First-principles data

We ran HSE06+SOC on the In₀.₈₇₅Al₀.₁₂₅P/In₀.₅Al₀.₅As interface on InP(001) and found that its barrier height for electrons going from In₀.₈₇₅Al₀.₁₂₅P to In₀.₅Al₀.₅As is 0.057 eV, its barrier height for holes going from In₀.₈₇₅Al₀.₁₂₅P to In₀.₅Al₀.₅As is -0.201 eV, its calculated band gap of In₀.₈₇₅Al₀.₁₂₅P is 1.573 eV and its calculated band gap of In₀.₅Al₀.₅As is 1.429 eV.

When Al0.9375Ga0.0625P/GaP0.875Sb0.125 on AlP(001) is calculated with HSE06+SOC, the barrier height for electrons going from Al₀.₉₃₇₅Ga₀.₀₆₂₅P to GaP₀.₈₇₅Sb₀.₁₂₅ is 0.465 eV, the barrier height for holes going from Al₀.₉₃₇₅Ga₀.₀₆₂₅P to GaP₀.₈₇₅Sb₀.₁₂₅ is -1.000 eV, the calculated band gap of Al₀.₉₃₇₅Ga₀.₀₆₂₅P is 2.246 eV and the calculated band gap of GaP₀.₈₇₅Sb₀.₁₂₅ is 1.711 eV.

We ran a dielectric-dependent hybrid+SOC on the barium titanate/sodium tantalate interface on BaTiO₃(001) (remark: this method failed a lab check: barrier for electrons) and found that its barrier height for electrons going from BaTiO₃ to NaTaO₃ is 0.479 eV.

We ran HSE06+SOC on the In₀.₆₈₇₅Al₀.₀₆₂₅Ga₀.₂₅As/In₀.₇₅Al₀.₂₅As₀.₉₃₇₅P₀.₀₆₂₅ interface on InP(001) and found that its barrier height for electrons going from In₀.₆₈₇₅Al₀.₀₆₂₅Ga₀.₂₅As to In₀.₇₅Al₀.₂₅As₀.₉₃₇₅P₀.₀₆₂₅ is 0.226 eV, its barrier height for holes going from In₀.₆₈₇₅Al₀.₀₆₂₅Ga₀.₂₅As to In₀.₇₅Al₀.₂₅As₀.₉₃₇₅P₀.₀₆₂₅ is 0.109 eV, its calculated band gap of In₀.₆₈₇₅Al₀.₀₆₂₅Ga₀.₂₅As is 0.600 eV and its calculated band gap of In₀.₇₅Al₀.₂₅As₀.₉₃₇₅P₀.₀₆₂₅ is 0.936 eV.

When Hg0.125Cd0.875Te/CdS0.125Se0.125Te0.75 on CdTe(001) is calculated with HSE06+SOC, the barrier height for electrons going from Hg₀.₁₂₅Cd₀.₈₇₅Te to CdS₀.₁₂₅Se₀.₁₂₅Te₀.₇₅ is -0.042 eV, the barrier height for holes going from Hg₀.₁₂₅Cd₀.₈₇₅Te to CdS₀.₁₂₅Se₀.₁₂₅Te₀.₇₅ is 0.095 eV, the calculated band gap of Hg₀.₁₂₅Cd₀.₈₇₅Te is 1.013 eV and the calculated band gap of CdS₀.₁₂₅Se₀.₁₂₅Te₀.₇₅ is 1.065 eV.

We ran a dielectric-dependent hybrid+SOC on the Sr₀.₅Pb₀.₅Ti₀.₇₅Ge₀.₂₅O₃/potassium tantalate interface on SrTiO₃(001) (remark: this method failed a lab check: barrier for electrons) and found that its barrier height for electrons going from Sr₀.₅Pb₀.₅Ti₀.₇₅Ge₀.₂₅O₃ to KTaO₃ is -0.076 eV.

When the Hg₀.₄₃₇₅Mg₀.₅₆₂₅Se/zinc telluride interface on ZnTe(001) is calculated with HSE06+SOC, the barrier height for electrons going from Hg₀.₄₃₇₅Mg₀.₅₆₂₅Se to ZnTe is 1.349 eV, the barrier height for holes going from Hg₀.₄₃₇₅Mg₀.₅₆₂₅Se to ZnTe is -0.898 eV, the calculated band gap of Hg₀.₄₃₇₅Mg₀.₅₆₂₅Se is 1.538 eV and the calculated band gap of ZnTe is 1.989 eV.

We ran a dielectric-dependent hybrid+SOC on the lanthanum scandate/Sr₀.₅Pb₀.₅TiO₃ interface on GdScO₃(001) (remark: this method failed a lab check: barrier for electrons) and found that its barrier height for electrons going from LaScO₃ to Sr₀.₅Pb₀.₅TiO₃ is -2.715 eV.

When the indium phosphide/Hg₀.₃₁₂₅Zn₀.₅Mg₀.₁₈₇₅S₀.₅₆₂₅Te₀.₄₃₇₅ interface on InP(110) is calculated with HSE06+SOC (remark: this method failed a lab check: barrier for electrons), the barrier height for electrons going from InP to Hg₀.₃₁₂₅Zn₀.₅Mg₀.₁₈₇₅S₀.₅₆₂₅Te₀.₄₃₇₅ is -0.109 eV.

We ran HSE06+SOC on the In₀.₈₇₅Al₀.₁₂₅P/indium phosphide interface on InP(001) and found that its barrier height for electrons going from In₀.₈₇₅Al₀.₁₂₅P to InP is -0.167 eV, its barrier height for holes going from In₀.₈₇₅Al₀.₁₂₅P to InP is -0.022 eV, its calculated band gap of In₀.₈₇₅Al₀.₁₂₅P is 1.573 eV and its calculated band gap of InP is 1.384 eV.

When the Al₀.₀₆₂₅Ga₀.₉₃₇₅N/Al₀.₂₅Ga₀.₇₅N interface on GaN(0001) is calculated with HSE06+SOC, the barrier height for electrons going from Al₀.₀₆₂₅Ga₀.₉₃₇₅N to Al₀.₂₅Ga₀.₇₅N is 0.214 eV, the calculated band gap of Al₀.₀₆₂₅Ga₀.₉₃₇₅N is 3.346 eV and the calculated band gap of Al₀.₂₅Ga₀.₇₅N is 3.683 eV.

We ran HSE06+SOC on the indium phosphide/In₀.₇₅Al₀.₂₅As₀.₅₆₂₅P₀.₄₃₇₅ interface on InP(001) and found that its barrier height for electrons going from InP to In₀.₇₅Al₀.₂₅As₀.₅₆₂₅P₀.₄₃₇₅ is 0.076 eV, its barrier height for holes going from InP to In₀.₇₅Al₀.₂₅As₀.₅₆₂₅P₀.₄₃₇₅ is -0.155 eV, its calculated band gap of InP is 1.384 eV and its calculated band gap of In₀.₇₅Al₀.₂₅As₀.₅₆₂₅P₀.₄₃₇₅ is 1.305 eV.

We ran HSE06+SOC on the CdSe₀.₀₆₂₅Te₀.₉₃₇₅/Cd₀.₆₈₇₅Mg₀.₃₁₂₅Te interface on CdTe(001) and found that its barrier height for electrons going from CdSe₀.₀₆₂₅Te₀.₉₃₇₅ to Cd₀.₆₈₇₅Mg₀.₃₁₂₅Te is 0.351 eV, its barrier height for holes going from CdSe₀.₀₆₂₅Te₀.₉₃₇₅ to Cd₀.₆₈₇₅Mg₀.₃₁₂₅Te is 0.176 eV, its calculated band gap of CdSe₀.₀₆₂₅Te₀.₉₃₇₅ is 1.199 eV and its calculated band gap of Cd₀.₆₈₇₅Mg₀.₃₁₂₅Te is 1.725 eV.

We ran HSE06+SOC on the AlAs₀.₀₆₂₅Sb₀.₉₃₇₅/In₀.₆₈₇₅Ga₀.₃₁₂₅As₀.₅Sb₀.₅ interface on GaSb(001) and found that its barrier height for electrons going from AlAs₀.₀₆₂₅Sb₀.₉₃₇₅ to In₀.₆₈₇₅Ga₀.₃₁₂₅As₀.₅Sb₀.₅ is -1.062 eV, its barrier height for holes going from AlAs₀.₀₆₂₅Sb₀.₉₃₇₅ to In₀.₆₈₇₅Ga₀.₃₁₂₅As₀.₅Sb₀.₅ is -0.234 eV, its calculated band gap of AlAs₀.₀₆₂₅Sb₀.₉₃₇₅ is 1.502 eV and its calculated band gap of In₀.₆₈₇₅Ga₀.₃₁₂₅As₀.₅Sb₀.₅ is 0.205 eV.

When the In₀.₃₇₅Al₀.₆₂₅As₀.₁₈₇₅Sb₀.₈₁₂₅/In₀.₆₈₇₅Ga₀.₃₁₂₅Sb interface on InAs₀.₅Sb₀.₅(001) is calculated with HSE06+SOC, the barrier height for electrons going from In₀.₃₇₅Al₀.₆₂₅As₀.₁₈₇₅Sb₀.₈₁₂₅ to In₀.₆₈₇₅Ga₀.₃₁₂₅Sb is -0.494 eV, the barrier height for holes going from In₀.₃₇₅Al₀.₆₂₅As₀.₁₈₇₅Sb₀.₈₁₂₅ to In₀.₆₈₇₅Ga₀.₃₁₂₅Sb is -0.349 eV, the calculated band gap of In₀.₃₇₅Al₀.₆₂₅As₀.₁₈₇₅Sb₀.₈₁₂₅ is 0.976 eV and the calculated band gap of In₀.₆₈₇₅Ga₀.₃₁₂₅Sb is 0.133 eV.

We ran a dielectric-dependent hybrid+SOC on the lanthanum gallate/lead titanate interface on SrTiO₃(001) (remark: this method failed a lab check: barrier for electrons) and found that its barrier height for electrons going from LaGaO₃ to PbTiO₃ is -2.190 eV.

When the Al₀.₉₃₇₅Ga₀.₀₆₂₅P/Al₀.₂₅Ga₀.₇₅P interface on Al₀.₉₃₇₅Ga₀.₀₆₂₅P(110) is calculated with HSE06+SOC, the barrier height for electrons going from Al₀.₉₃₇₅Ga₀.₀₆₂₅P to Al₀.₂₅Ga₀.₇₅P is 0.412 eV, the barrier height for holes going from Al₀.₉₃₇₅Ga₀.₀₆₂₅P to Al₀.₂₅Ga₀.₇₅P is -0.432 eV, the calculated band gap of Al₀.₉₃₇₅Ga₀.₀₆₂₅P is 2.248 eV and the calculated band gap of Al₀.₂₅Ga₀.₇₅P is 2.228 eV.

When the In₀.₅Ga₀.₅P/Al₀.₄₃₇₅Ga₀.₅₆₂₅As interface on In₀.₈₁₂₅Al₀.₁₈₇₅P(001) is calculated with HSE06+SOC, the barrier height for electrons going from In₀.₅Ga₀.₅P to Al₀.₄₃₇₅Ga₀.₅₆₂₅As is 0.138 eV, the barrier height for holes going from In₀.₅Ga₀.₅P to Al₀.₄₃₇₅Ga₀.₅₆₂₅As is -0.190 eV, the calculated band gap of In₀.₅Ga₀.₅P is 1.588 eV and the calculated band gap of Al₀.₄₃₇₅Ga₀.₅₆₂₅As is 1.536 eV.

We ran HSE06+SOC on InP/In0.6875Al0.0625Ga0.25As on InP(110) and found that its barrier height for electrons going from InP to In₀.₆₈₇₅Al₀.₀₆₂₅Ga₀.₂₅As is -0.279 eV, its barrier height for holes going from InP to In₀.₆₈₇₅Al₀.₀₆₂₅Ga₀.₂₅As is -0.474 eV, its calculated band gap of InP is 1.384 eV and its calculated band gap of In₀.₆₈₇₅Al₀.₀₆₂₅Ga₀.₂₅As is 0.631 eV.

When the β-Al₀.₇₅In₀.₂₅GaO₃/β-AlGaO₃ interface on β-Ga₂O₃(010) is calculated with a dielectric-dependent hybrid+SOC, the barrier height for electrons going from β-Al₀.₇₅In₀.₂₅GaO₃ to β-AlGaO₃ is 0.549 eV, the calculated band gap of β-Al₀.₇₅In₀.₂₅GaO₃ is 5.541 eV and the calculated band gap of β-AlGaO₃ is 6.116 eV.

When the Al₀.₄₃₇₅Ga₀.₅₆₂₅As/Zn₀.₈₁₂₅Cd₀.₁₂₅Mg₀.₀₆₂₅S₀.₁₂₅Se₀.₈₇₅ interface on Ge(110) is calculated with HSE06+SOC (remark: this method failed a lab check: barrier for electrons), the barrier height for electrons going from Al₀.₄₃₇₅Ga₀.₅₆₂₅As to Zn₀.₈₁₂₅Cd₀.₁₂₅Mg₀.₀₆₂₅S₀.₁₂₅Se₀.₈₇₅ is -0.468 eV.

When the K₀.₅Ag₀.₅Ta₀.₅Nb₀.₅O₃/bismuth scandate interface on K₀.₅Ag₀.₅Ta₀.₅Nb₀.₅O₃(001) is calculated with a dielectric-dependent hybrid+SOC (remark: this method failed a lab check: barrier for electrons), the barrier height for electrons going from K₀.₅Ag₀.₅Ta₀.₅Nb₀.₅O₃ to BiScO₃ is 0.830 eV.

When the gallium antimonide/In₀.₇₅Al₀.₂₅As₀.₅₆₂₅Sb₀.₄₃₇₅ interface on GaSb(001) is calculated with HSE06+SOC, the barrier height for electrons going from GaSb to In₀.₇₅Al₀.₂₅As₀.₅₆₂₅Sb₀.₄₃₇₅ is -0.386 eV, the barrier height for holes going from GaSb to In₀.₇₅Al₀.₂₅As₀.₅₆₂₅Sb₀.₄₃₇₅ is 0.327 eV, the calculated band gap of GaSb is 0.589 eV and the calculated band gap of In₀.₇₅Al₀.₂₅As₀.₅₆₂₅Sb₀.₄₃₇₅ is 0.530 eV.

When β-Al0.25In0.25Ga1.5O3/β-AlGaO3 on β-Ga2O3(001) is calculated with a dielectric-dependent hybrid+SOC, the barrier height for electrons going from β-Al₀.₂₅In₀.₂₅Ga₁.₅O₃ to β-AlGaO₃ is 0.866 eV, the calculated band gap of β-Al₀.₂₅In₀.₂₅Ga₁.₅O₃ is 5.036 eV and the calculated band gap of β-AlGaO₃ is 6.044 eV.